B2GP-PLYP-D3(BJ)//ωB97X-D3(BJ) predicts that gaseous Mo(acac)3⁻ (triplet, anion of: tris(acetylacetonato)molybdenum) has an electronic energy of the quintet relative to the triplet of 0.39 eV.